Ti3AlO in Cmcm, no. 63 / DFT (LDA) / DOS within ~0.4 eV of E_F 0.662 states/eV per atom
CaMo2Ge2C in P4/mmm, neutral Ca-on-Mo antisite, 24-atom cell / DFT-r2SCAN / DOS within ~0.4 eV of E_F 0.426 states/eV per atom
fluorite-type platinum dialuminide, Zn on the Pt site (Zn_Pt), Zn doping level: 6.25% / SOGGA11 / DOS within ~0.4 eV of E_F 0.374 states/eV per atom
La5Pb3S in P6_3/mcm, no. 193, neutral H interstitial (H_i), supercell size: 36 atoms / DFT-r2SCAN / DOS within ~0.4 eV of E_F 0.587 states/eV per atom
Au4InSb in P2/c / HSEsol / DOS within ~0.4 eV of E_F 0.307 states/eV per atom
PtAgBi6 in R-3, no. 148, neutral Bi antisite on the Ag site (Bi_Ag), supercell size: 32 atoms / revTPSS / DOS within ~0.4 eV of E_F 0.525 states/eV per atom
Cu3Ag in C2/m, no. 12 / DFT-PBEsol (remark: doubtful: it relaxed to a cell whose proportions differ from the given one's by over 8%) / DOS within ~0.4 eV of E_F 0.304 states/eV per atom
Pd5Ag in P4/mmm, no. 123 / DFT-r2SCAN / DOS within ~0.4 eV of E_F 1.373 states/eV per atom
ordered TaW0.75Mo0.25 in Pmmm, no. 47, neutral Ta vacancy defect (Vac_Ta) (next to 8 W), supercell size: 32 atoms / r2SCAN+SOC (remark: doubtful: the average over energy may be far from the value at the Fermi level itself, and can even change the other way) / DOS within ~0.4 eV of E_F 0.795 states/eV per atom
Fe4PdNi5 in Pmmm, no. 47 / r2SCAN+rVV10 / DOS within ~0.4 eV of E_F 0.662 states/eV per atom / degree of spin polarisation around E_F -57.60 % / max. atomic spin moment m_s 3.104 μB
ordered Ga0.5Al1.5NAs in Pm, no. 6, neutral Ga vacancy defect (Vac_Ga), supercell size: 32 atoms / OFR2 / DOS within ~0.4 eV of E_F 0.226 states/eV per atom
Ru3Co3Rh2 in Pmm2, no. 25 / DFT-PBEsol / DOS within ~0.4 eV of E_F 1.271 states/eV per atom / degree of spin polarisation around E_F 1.66 % / max. atomic spin moment m_s 1.294 μB / mixing energy relative to Ru3Rh5 and Ru3Co5 in the Pmm2 structure 10.82 meV atom⁻¹
ZnAl in P4/nmm, no. 129, neutral Al vacancy defect (Vac_Al), supercell size: 32 atoms / DFT-HSE06 (remark: doubtful) / DOS within ~0.4 eV of E_F 0.312 states/eV per atom
NbZn2Ga in P4/mmm, no. 123, neutral Ga vacancy defect (Vac_Ga), supercell size: 32 atoms / optB88-vdW / DOS within ~0.4 eV of E_F 0.283 states/eV per atom
Y2TeSe in R3m / BEEF-vdW (remark: doubtful: the average over energy may be far from the value at the Fermi level itself, and can even change the other way) / DOS within ~0.4 eV of E_F 0.378 states/eV per atom
CsNaHgF6 in P312, no. 149, neutral F vacancy defect (Vac_F), supercell size: 27 atoms / DFT-r2SCAN / DOS within ~0.4 eV of E_F 0.537 states/eV per atom